DFT results

We ran DFT-PBEsol on an α-In2Se3-type monolayer of In2SeTe2 (Se-In-Te-In-Te from the bottom) (reversed form (fourfold metal above) on the polar form's lattice, polar form being the one with its fourfold metal below) (remark: not checked against measurements) and found that its voltage of the top-side vacuum with respect to the bottom-side vacuum is 1.239 V.